Computed values

When a Si dangling bond (backed by three O) with added CH3 near the interface of SiO2 on Si(001) (3.1 Å into the amorphous SiO2 from interface 1) is calculated with hybrid DFT (HSE06) (remark: one site in one model; shallow levels aren't counted; a lower structure may be missing), the most stable charge state over the full Si bandgap is 0.00 e.